| compound | case | method | remark | result |
|---|---|---|---|---|
| bare Si(100), with buckled dimers (p(2×2)) | surface Si atom (bonded to 3 Si, and to B of the adsorbate; 0.3 Å below the adsorbate-free surface's top heavy atom) beside intact adsorbed BH3, coverage 0.85 per nm² | PBEsol ΔSCF on r²SCAN+rVV10 geometries | its lab check passed, but had no case like this; partly dissociated, with a bond stretched by over 18% | core-level Si 2p3/2 binding energy (from the vacuum level of the adsorbate-free surface, calibrated to one measured line) 104.17 eV; core-level Si 2p3/2 binding-energy shift (relative to the substrate's own line) -0.17 eV |
| bare Pnma-NiSi(010) (shortest cell edge along b) | surface Si atom (bonded to 4 Ni and Si, and to N of the adsorbate; level with the adsorbate-free surface's top heavy atom) beside intact adsorbed NH3, adsorbed at a surface density of 0.89 × 10¹⁴ per cm² | r²SCAN ΔSCF on r²SCAN+rVV10 geometries | its lab check passed, but had no case like this; the thin slab distorts; the surface is metastable, as it has a lower form | core-level Si 2p3/2 binding energy (from the Fermi level, calibrated to one measured line) 99.91 eV; core-level Si 2p3/2 binding-energy shift (relative to the substrate's own line) 0.34 eV; initial-state part of the Si 2p3/2 shift (relative to the substrate's own line) 0.24 eV; final-state (screening) part of the Si 2p3/2 shift (relative to the substrate's own line) 0.10 eV |
| (111)-oriented CoSi2 with a bare surface ending in the atomic planes Si, Co, Si | surface Si atom (bonded to 3 Co and Si, and to W of the adsorbate; level with the adsorbate-free surface's top heavy atom; one of 2 alike) beside reacted W(CO)6 (split into C5O5W (on Co and Si) and CO (on Co)), adsorbed at a surface density of 0.91 × 10¹⁴ per cm² | RPBE ΔSCF on r²SCAN+rVV10 geometries | its lab check passed, but had no case like this; other products may be lower | core-level Si 2p3/2 binding energy (from the Fermi level, calibrated to one measured line) 99.01 eV; core-level Si 2p3/2 binding-energy shift (relative to the substrate's own line) -0.49 eV |
| SiO2(101) (α-cristobalite, 4.9 Si–CH3 nm⁻²) | surface Si atom (bonded to 3 O, and to F of the adsorbate; 2.3 Å below the adsorbate-free surface's top heavy atom) beside reacted WF6 (split into CH3F5W (with CH3 from the slab, with no bond to the surface) and F (on Si)), adsorbed at a surface density of 0.61 × 10¹⁴ per cm² | r²SCAN ΔSCF on r²SCAN+rVV10 geometries | its lab check passed, but had no case like this; other products may be lower | core-level Si 2p3/2 binding energy (from the vacuum level of the adsorbate-free surface, calibrated to one measured line) 108.17 eV; core-level Si 2p3/2 binding-energy shift (relative to the substrate's own line) 0.70 eV; initial-state part of the Si 2p3/2 shift (relative to the substrate's own line) 0.50 eV; final-state (screening) part of the Si 2p3/2 shift (relative to the substrate's own line) 0.20 eV |